| Formula | Symmetry | System | Functional | Remark | Work function [eV] |
|---|---|---|---|---|---|
| ScZr2Ni2 | P4/mbm | (100) surface, 7.3 Å film | r2SCAN meta-GGA | - | 3.81 |
| eta-manganese(II) nitride(110) slab | - | 5.9 Å slab | DFT (PBEsol) | not the ground state | 4.00 |
| orthorhombic Ti<sub>3</sub>Zn<sub>2</sub>Ga(100) slab | Cmmm, #65 | 4.0 Å slab | r2SCAN+SOC | - | 3.90 |
| tetragonal Ir<sub>4</sub>CoAl<sub>5</sub>(110) slab | P4/mmm, #123 | 4.2 Å slab | r2SCAN meta-GGA | - | 4.94 |